KAg3Se2 [C2/m], (100) surface, 15.1 Å film by GGA-PBE -> work function Φ 4.1 eV
HfN₃Zr₂ [Pmmn], (0 1 0) surface plane, 9.2 Å slab by GGA-PBE -> work function Φ 2.2 eV